Formula	Symmetry	Case	Functional	Remark	Result
trigonal W2Zr2S5Se3	P3m1, #156	with the lattice vectors of W2Mo2S5Se3	vdW-DF-cx	-	density of states within about 0.4 eV of the Fermi energy 0.268 states/eV per atom
SrMg2	P63/mmc	-	DFT (LDA)	-	density of states within about 0.4 eV of the Fermi energy 0.736 states/eV per atom
monoclinic GeSSe	C2, #5	-	DFT (LDA)	doubtful	density of states within about 0.4 eV of the Fermi energy 0.276 states/eV per atom
ZrVS4	P-3m1	-	DFT-PBE	-	density of states within about 0.4 eV of the Fermi energy 0.420 states/eV per atom; spin polarization around the Fermi energy 72.32 %; maximum local spin moment 1.143 μ_B
In2AlP3	P-3m1	P-3m1 order with 33% unlike pairs	DFT (LDA)	-	density of states within about 0.4 eV of the Fermi energy 0.426 states/eV per atom
tetragonal CaMgTe2Se8	I-4, #82	-	AM05	-	density of states within about 0.4 eV of the Fermi energy 0.470 states/eV per atom
monoclinic ZrMoSi4	P2, #3	uniaxially strained by -0.8% along [001]	DFT-PBEsol	-	density of states within about 0.4 eV of the Fermi energy 0.317 states/eV per atom
monoclinic W3MoS2Te6	Pm, #6	-	vdW-DF-cx	-	density of states within about 0.4 eV of the Fermi energy 0.305 states/eV per atom
Cu4Mn4PAs3	Amm2	-1% biaxial strain in the (001) plane	DFT-PBEsol	not the ground state	density of states within about 0.4 eV of the Fermi energy 0.676 states/eV per atom; spin polarization around the Fermi energy -13.64 %; maximum local spin moment 2.624 μ_B; strain energy 1.556 meV/atom
monoclinic Zr2TiMoSi8	P2, #3	uniaxially strained by -1% along [100]	DFT-PBE	-	density of states within about 0.4 eV of the Fermi energy 0.328 states/eV per atom; strain energy 1.016 meV/atom; stress along the uniaxial loading direction (positive for tension) -2.146 GPa
orthorhombic Ba2Pt5Pd5	Cmmm, #65	-2.25% (001) biaxial strain	DFT-PBEsol	-	density of states within about 0.4 eV of the Fermi energy 0.719 states/eV per atom; strain energy 17.46 meV/atom; mean in-plane stress σ∥ (positive = tensile) -6.608 GPa
orthorhombic WRu2IrO8	Imm2, #44	at 10 GPa	DFT-r2SCAN	-	density of states within about 0.4 eV of the Fermi energy 0.348 states/eV per atom
orthorhombic Pb3ZrNb2O9	Cmmm, #65	+0.8% (001) biaxial strain	DFT-PBEsol	-	density of states within about 0.4 eV of the Fermi energy 0.321 states/eV per atom; strain energy 2.057 meV/atom; mean in-plane stress σ∥ (positive = tensile) 2.910 GPa
rhombohedral Rh5PtB6	R32, #155	-0.5% (0001) biaxial strain	DFT-PBE	doubtful	density of states within about 0.4 eV of the Fermi energy 0.238 states/eV per atom
monoclinic TaMo3S5Se3	Pm, #6	+1.5% [001] uniaxial strain, lateral dimensions fixed	PBE+rVV10L	-	density of states within about 0.4 eV of the Fermi energy 0.235 states/eV per atom
orthorhombic PbSnCl6	Pmma, #51	-	DFT (LDA)	doubtful	density of states within about 0.4 eV of the Fermi energy 0.552 states/eV per atom
cubic WCo2Al	Fm-3m, #225	ferromagnetic (111) sheets with alternating magnetization	DFT-PBE	-	density of states within about 0.4 eV of the Fermi energy 1.214 states/eV per atom; maximum local spin moment 0.476 μ_B; total energy with respect to the ferromagnetically initialised solution 66.42 meV per Co atom
trigonal Co6Pd	P-3m1, #164	+0.75% (0001) biaxial strain	DFT-PBEsol	doubtful	density of states within about 0.4 eV of the Fermi energy 0.967 states/eV per atom; spin polarization around the Fermi energy -54.11 %
hexagonal Hf2Co12P7	P-6, #174	non-spin-polarized	PW91	doubtful	density of states within about 0.4 eV of the Fermi energy 0.834 states/eV per atom
Ge2InBiTe5	P-3m1	-	rev-vdW-DF2	-	density of states within about 0.4 eV of the Fermi energy 0.232 states/eV per atom
HfTaNb2N4	P3m1	P3m1 order with 20% unlike pairs	DFT-r2SCAN	-	density of states within about 0.4 eV of the Fermi energy 0.225 states/eV per atom; E_rel (reference: P-6m2 ordering, 40% unlike pairs) -4.440 meV/atom
orthorhombic Mn2CoNi	Pmmm, #47	at 8 GPa	DFT-r2SCAN	-	density of states within about 0.4 eV of the Fermi energy 0.848 states/eV per atom; spin polarization around the Fermi energy -43.27 %; maximum local spin moment 3.293 μ_B
LiMn2O3	C2/c	-	DFT-r2SCAN	not the ground state	density of states within about 0.4 eV of the Fermi energy 0.262 states/eV per atom; spin polarization around the Fermi energy 81.74 %; maximum local spin moment 3.956 μ_B
trigonal In2Al4As4BiP	P3m1, #156	at 1.5 GPa	DFT (LDA)	-	density of states within about 0.4 eV of the Fermi energy 0.154 states/eV per atom